| Formula | System | Method | Remark | Result |
|---|---|---|---|---|
| amorphous Ga$_{2}$O$_{3}$ | O atom (bonded to 3 Ga; 3.44 Å from the defect) at an O vacancy holding one H (charge -1; as H on metal; the missing O was bonded to 3 Ga; nearest metals Ga at 1.7 Å, Ga at 1.9 Å, Ga at 2.1 Å, Ga at 3.1 Å and Ga at 3.3 Å) | r2SCAN | not checked against measurements; a learned potential made the glass; metals trap two of the electrons; includes a lasting rearrangement of the glass; without the cell's charged background, about 0.2 eV higher per unit of positive charge; with the core hole its sign may differ | O 1s binding energy shift in the initial-state approximation, relative to the O mean in the pristine film 0.24 eV; initial-state ΔBE(O 1s) vs. the same atom without the defect 0.01 eV |
| In-Zn-O in the amorphous phase (In:Zn at. ratio 1:5) | O atom (bonded to 4 Zn; 3.05 Å from the defect) at an O vacancy holding one H (charge -1; as H on metal; the missing O was bonded to 1 In and 3 Zn; nearest metals Zn at 1.9 Å, Zn at 2.0 Å, Zn at 2.1 Å, In at 2.6 Å and Zn at 3.1 Å) | r2SCAN | not checked against measurements; a learned potential made the glass; metals trap two of the electrons, and in HSE06 such forms are almost never as stable as charge +1; without the cell's charged background, about 0.2 eV higher per unit of positive charge; with the core hole its sign may differ | O 1s binding energy shift in the initial-state approximation, relative to the O mean in the pristine film -0.07 eV; initial-state ΔBE(O 1s) vs. the same atom without the defect -0.10 eV |
| amorphous mixed oxide of indium, gallium and zinc in the atomic proportions 2:3:1 | O atom (neighbours Ga at 1.84 Å (which has 4 O), Ga at 1.85 Å (4 O), In at 2.25 Å (6 O); 2.57 Å from the defect) at interstitial H (charge -1; as H on metal; nearest metals Ga at 1.5 Å, Ga at 2.4 Å, Ga at 2.8 Å, Ga at 3.1 Å and Ga at 3.3 Å) | r2SCAN | not checked against measurements; a learned potential made the glass; usually not the lowest form at this charge; includes a lasting rearrangement of the glass; without the cell's charged background, about 0.2 eV higher per unit of positive charge; with the core hole its sign may differ | O 1s binding energy shift in the initial-state approximation, relative to the O mean in the pristine film -0.31 eV; initial-state ΔBE(O 1s) vs. the same atom without the defect -1.06 eV |
| In-Ga-O in the amorphous phase (In:Ga at. ratio 1:2) | O atom (bonded to 1 In and 2 Ga; 3.59 Å from the defect) at interstitial H (charge -1; as a hydroxyl; nearest metals Ga at 2.3 Å, Ga at 2.4 Å, Ga at 2.6 Å, Ga at 3.0 Å and In at 3.3 Å) | r2SCAN | not checked against measurements; a learned potential made the glass; metals trap two of the electrons, and in HSE06 such forms are almost never as stable as charge +1; without the cell's charged background, about 0.2 eV higher per unit of positive charge; with the core hole its sign may differ | O 1s binding energy shift in the initial-state approximation, relative to the O mean in the pristine film 0.12 eV; initial-state ΔBE(O 1s) vs. the same atom without the defect 0.09 eV |
| amorphous mixed oxide of indium, gallium and zinc in the atomic proportions 2:1:2 | O atom (bonded to 3 In; 3.19 Å from the defect) at interstitial H (charge -1; as a hydroxyl; nearest metals Zn at 2.5 Å, In at 2.8 Å, In at 3.0 Å, In at 3.1 Å and Zn at 3.2 Å) | r2SCAN | not checked against measurements; a learned potential made the glass; metals trap two of the electrons, and in HSE06 such forms are almost never as stable as charge +1; without the cell's charged background, about 0.2 eV higher per unit of positive charge; with the core hole its sign may differ | O 1s binding energy shift in the initial-state approximation, relative to the O mean in the pristine film -0.57 eV; initial-state ΔBE(O 1s) vs. the same atom without the defect 0.01 eV |
| amorphous mixed oxide of indium, gallium and zinc in the atomic proportions 2:1:3 | O atom (bonded to 2 In and 2 Zn; 3.59 Å from the defect) at interstitial H (charge -1; as H on metal; nearest metals Zn at 1.9 Å, In at 1.9 Å, Zn at 2.1 Å, Zn at 2.2 Å and In at 3.4 Å) | r2SCAN | not checked against measurements; a learned potential made the glass; usually not the lowest form at this charge; includes a lasting rearrangement of the glass; without the cell's charged background, about 0.2 eV higher per unit of positive charge; with the core hole its sign may differ | O 1s binding energy shift in the initial-state approximation, relative to the O mean in the pristine film -0.23 eV; initial-state ΔBE(O 1s) vs. the same atom without the defect -0.06 eV |
| In-Ga-O in the amorphous phase (In:Ga at. ratio 2:1) | O atom (bonded to 3 In and 1 Ga; 3.40 Å from the defect) at interstitial H (charge +1; as a hydroxyl; nearest metals Ga at 2.4 Å, In at 2.6 Å, Ga at 2.9 Å, In at 2.9 Å and In at 3.1 Å) | r2SCAN | not checked against measurements; a learned potential made the glass; without the cell's charged background, about 0.2 eV higher per unit of positive charge; with the core hole its sign may differ | O 1s binding energy shift in the initial-state approximation, relative to the O mean in the pristine film 0.37 eV; initial-state ΔBE(O 1s) vs. the same atom without the defect 0.42 eV |
| In-Ga-O in the amorphous phase (In:Ga at. ratio 1:5) | O atom (neighbours Ga at 1.84 Å (which has 4 O), Ga at 1.86 Å (4 O), In at 2.15 Å (5 O)), non-defective cell, melt-quench realization 6 | r2SCAN | not checked against measurements; a learned potential made the glass | O 1s binding energy shift in the initial-state approximation, relative to the O mean in the pristine film 0.23 eV |
| amorphous In-Zn oxide (In:Zn = 2:1) | O atom (neighbours In at 2.00 Å (which has 4 O), In at 2.08 Å (5 O), In at 2.11 Å (5 O)), defect-free, quenched sample 7 | r2SCAN | not checked against measurements; a learned potential made the glass | O 1s binding energy shift in the initial-state approximation, relative to the O mean in the pristine film -0.10 eV |
| amorphous In-Zn oxide (In:Zn = 1:2) | O atom (bonded to 1 In and 3 Zn; 3.96 Å from the defect) at interstitial H (charge +1; as a hydroxyl; nearest metals Zn at 2.4 Å, Zn at 2.5 Å, Zn at 2.6 Å, In at 2.7 Å and Zn at 3.0 Å) | r2SCAN | not checked against measurements; a learned potential made the glass; without the cell's charged background, about 0.2 eV higher per unit of positive charge; with the core hole its sign may differ | O 1s binding energy shift in the initial-state approximation, relative to the O mean in the pristine film -0.12 eV; initial-state ΔBE(O 1s) vs. the same atom without the defect 0.07 eV |
| amorphous In-Ga-Zn oxide (In:Ga:Zn = 3:2:1) | O atom (bonded to 3 In and 1 Ga; 2.95 Å from the defect) at an O vacancy holding two H (charge 0; as two H on metals; the missing O was bonded to 2 In and 1 Ga; nearest metals Ga at 2.0 Å, In at 2.0 Å, In at 2.2 Å, Ga at 3.2 Å and Ga at 3.4 Å) | r2SCAN | not checked against measurements; a learned potential made the glass; with the core hole its sign may differ | O 1s binding energy shift in the initial-state approximation, relative to the O mean in the pristine film 0.24 eV; initial-state ΔBE(O 1s) vs. the same atom without the defect 0.22 eV |
| In-Zn-O in the amorphous phase (In:Zn at. ratio 1:3) | O atom (bonded to 2 In and 2 Zn; 3.14 Å from the defect) at an O vacancy (charge 0; the missing O was bonded to 2 In and 2 Zn; nearest metals Zn at 1.8 Å, In at 2.2 Å, In at 2.2 Å, Zn at 2.4 Å and Zn at 3.1 Å) | r2SCAN | not checked against measurements; a learned potential made the glass; it may ionize in a larger cell; with the core hole its sign may differ | O 1s binding energy shift in the initial-state approximation, relative to the O mean in the pristine film 0.26 eV; initial-state ΔBE(O 1s) vs. the same atom without the defect 0.10 eV |
| In-Zn-O in the amorphous phase (In:Zn at. ratio 5:1) | O atom (bonded to 3 In; 2.91 Å from the defect) at an O vacancy with one H 4.1 Å away (charge +1; as H on metal; the missing O was bonded to 4 In; the metals nearest to the vacant site are In at 2.2 Å, In at 2.3 Å, In at 2.5 Å, In at 2.7 Å and Zn at 2.9 Å) | r2SCAN | not checked against measurements; a learned potential made the glass; without the cell's charged background, about 0.2 eV higher per unit of positive charge; with the core hole its sign may differ | O 1s binding energy shift in the initial-state approximation, relative to the O mean in the pristine film -0.54 eV; initial-state ΔBE(O 1s) vs. the same atom without the defect 0.01 eV |
| In-Ga-O in the amorphous phase (In:Ga at. ratio 3:1) | O atom (bonded to 3 In and 1 Ga; 2.57 Å from the defect) at an O vacancy (charge +2; the missing O was bonded to 2 In and 2 Ga; nearest metals Ga at 2.0 Å, Ga at 2.1 Å, In at 2.6 Å, In at 2.7 Å and In at 3.6 Å) | r2SCAN | not checked against measurements; a learned potential made the glass; without the cell's charged background, about 0.2 eV higher per unit of positive charge; with the core hole its sign may differ | O 1s binding energy shift in the initial-state approximation, relative to the O mean in the pristine film 0.61 eV; initial-state ΔBE(O 1s) vs. the same atom without the defect 0.27 eV |
| amorphous mixed oxide of indium, gallium and zinc in the atomic proportions 1:1:2 | O atom (bonded to 2 In and 2 Zn; 3.13 Å from the defect) at interstitial H (charge -1; as H on metal; nearest metals Zn at 1.8 Å, Zn at 1.8 Å, Zn at 2.5 Å, Zn at 2.7 Å and In at 3.0 Å) | r2SCAN | not checked against measurements; a learned potential made the glass; usually not the lowest form at this charge; without the cell's charged background, about 0.2 eV higher per unit of positive charge; with the core hole its sign may differ | O 1s binding energy shift in the initial-state approximation, relative to the O mean in the pristine film -0.15 eV; initial-state ΔBE(O 1s) vs. the same atom without the defect -0.10 eV |
| amorphous In-Ga-Zn oxide (In:Ga:Zn = 1:3:6) | O atom (of a hydroxyl; neighbours Zn at 2.05 Å (which has 4 O), Zn at 2.06 Å (4 O), Zn at 2.09 Å (4 O); H at 1.005 Å; 1.0 Å from the defect) at interstitial H (charge +1; as a hydroxyl; nearest metals Zn at 2.3 Å, Zn at 2.4 Å, Zn at 2.8 Å, Zn at 2.9 Å and In at 2.9 Å) | r2SCAN | not checked against measurements; a learned potential made the glass; without the cell's charged background, about 0.2 eV higher per unit of positive charge; with the core hole its sign may differ | O 1s binding energy shift in the initial-state approximation, relative to the O mean in the pristine film 0.84 eV; initial-state ΔBE(O 1s) vs. the same atom without the defect 1.12 eV |
| amorphous Ga-Zn oxide (Ga:Zn = 1:1) | O atom (bonded to 2 Ga and 1 Zn; 3.12 Å from the defect) at an O vacancy (charge +2; the missing O was bonded to 2 Ga and 1 Zn; nearest metals Ga at 2.7 Å, Ga at 3.2 Å, Ga at 3.3 Å, Zn at 3.4 Å and Ga at 3.5 Å) | r2SCAN | not checked against measurements; a learned potential made the glass; includes a lasting rearrangement of the glass; without the cell's charged background, about 0.2 eV higher per unit of positive charge; with the core hole its sign may differ | O 1s binding energy shift in the initial-state approximation, relative to the O mean in the pristine film -0.38 eV; initial-state ΔBE(O 1s) vs. the same atom without the defect -0.06 eV |
| amorphous Ga-Zn oxide (Ga:Zn = 1:5) | O atom (bonded to 4 Zn; 2.94 Å from the defect) at an O vacancy (charge 0; the missing O was bonded to 4 Zn; nearest metals Zn at 1.5 Å, Zn at 1.5 Å, Zn at 1.9 Å, Zn at 2.4 Å and Zn at 3.4 Å) | r2SCAN | not checked against measurements; a learned potential made the glass; with the core hole its sign may differ | O 1s binding energy shift in the initial-state approximation, relative to the O mean in the pristine film 0.14 eV; initial-state ΔBE(O 1s) vs. the same atom without the defect -0.01 eV |
| Ga-Zn-O in the amorphous phase (Ga:Zn at. ratio 2:1) | O atom (bonded to 3 Ga; 2.77 Å from the defect) at an O vacancy holding one H (charge +1; as H on metal; the missing O was bonded to 2 Ga and 1 Zn; nearest metals Ga at 1.6 Å, Zn at 2.4 Å, Ga at 2.4 Å, Ga at 3.1 Å and Ga at 3.1 Å) | r2SCAN | not checked against measurements; a learned potential made the glass; without the cell's charged background, about 0.2 eV higher per unit of positive charge; with the core hole its sign may differ | O 1s binding energy shift in the initial-state approximation, relative to the O mean in the pristine film 0.89 eV; initial-state ΔBE(O 1s) vs. the same atom without the defect 0.19 eV |
| Ga-Zn-O in the amorphous phase (Ga:Zn at. ratio 5:1) | O atom (neighbours Ga at 1.88 Å (which has 4 O), Ga at 1.94 Å (3 O), Ga at 1.94 Å (5 O), Zn at 2.47 Å (5 O); 2.66 Å from the defect) at interstitial H (charge -1; as H on metal; nearest metals Ga at 1.5 Å, Zn at 2.1 Å, Ga at 2.5 Å, Ga at 2.8 Å and Ga at 2.9 Å) | r2SCAN | not checked against measurements; a learned potential made the glass; usually not the lowest form at this charge; without the cell's charged background, about 0.2 eV higher per unit of positive charge; with the core hole its sign may differ | O 1s binding energy shift in the initial-state approximation, relative to the O mean in the pristine film 0.33 eV; initial-state ΔBE(O 1s) vs. the same atom without the defect 0.40 eV |
| amorphous mixed oxide of indium, gallium and zinc in the atomic proportions 1:3:2 | O atom (bonded to 1 In, 2 Ga and 1 Zn; 2.17 Å from the defect) at an O vacancy holding two H (charge +2; as one H on metal and a hydroxyl; the missing O was bonded to 2 Ga and 2 Zn; nearest metals Zn at 1.5 Å, Ga at 1.9 Å, Zn at 2.2 Å, Ga at 2.3 Å and Ga at 3.3 Å) | r2SCAN | not checked against measurements; a learned potential made the glass; without the cell's charged background, about 0.2 eV higher per unit of positive charge; with the core hole its sign may differ | O 1s binding energy shift in the initial-state approximation, relative to the O mean in the pristine film 0.03 eV; initial-state ΔBE(O 1s) vs. the same atom without the defect 0.43 eV |
| In-Ga-O in the amorphous phase (In:Ga at. ratio 1:1) | O atom (bonded to 3 Ga; 3.26 Å from the defect) at an O vacancy (charge 0; the missing O was bonded to 3 Ga; nearest metals Ga at 1.4 Å, Ga at 1.9 Å, Ga at 2.3 Å, In at 3.4 Å and Ga at 3.7 Å) | r2SCAN | not checked against measurements; a learned potential made the glass; with the core hole its sign may differ | O 1s binding energy shift in the initial-state approximation, relative to the O mean in the pristine film 0.22 eV; initial-state ΔBE(O 1s) vs. the same atom without the defect -0.22 eV |
| InGaZnO$_{4}$ (amorphous, low density, 5.24 g/cm³) | O atom (neighbours Ga at 1.75 Å (which has 4 O), Zn at 1.90 Å (4 O), In at 2.16 Å (4 O); 3.3 Å from the defect) at an O vacancy with one H 2.5 Å away (charge -1; as H on metal; the missing O was bonded to 2 In and 2 Zn; the metals nearest to the vacant site are In at 1.7 Å, Zn at 1.8 Å, In at 2.1 Å, Zn at 2.3 Å and Ga at 3.4 Å) | r2SCAN | not checked against measurements; a learned potential made the glass; it may ionize in a larger cell; metals trap two of the electrons, and in HSE06 such forms are almost never as stable as charge +1; without the cell's charged background, about 0.2 eV higher per unit of positive charge; with the core hole its sign may differ | O 1s binding energy shift in the initial-state approximation, relative to the O mean in the pristine film -0.53 eV; initial-state ΔBE(O 1s) vs. the same atom without the defect -0.47 eV |
| amorphous mixed oxide of indium, gallium and zinc in the atomic proportions 3:1:1 | O atom (bonded to 3 In; to 3 In and 1 Ga without the defect; 2.88 Å from the defect) at an O vacancy holding two H (charge +2; as one H on metal and a hydroxyl; the missing O was bonded to 4 In; nearest metals In at 2.1 Å, In at 2.5 Å, In at 2.6 Å, In at 3.1 Å and In at 3.7 Å) | r2SCAN | not checked against measurements; a learned potential made the glass; without the cell's charged background, about 0.2 eV higher per unit of positive charge; with the core hole its sign may differ | O 1s binding energy shift in the initial-state approximation, relative to the O mean in the pristine film 0.10 eV; initial-state ΔBE(O 1s) vs. the same atom without the defect -0.05 eV |